Crystal	Theory	Remark	Surface reaction energy ΔE, each adsorbate in its own cell [eV]
reaction Mo(N(CH3)2)4* → Mo(N(CH3)2)3* + N(CH3)2* on Mo(110)	optB88-vdW//rev-vdW-DF2	this method puts whole depositions too far uphill	-1.57